First-principles data

At the GAM level, ordered PbSe0.5Te0.5 [Imma] shows a formation energy from the elements of -0.36 eV/atom.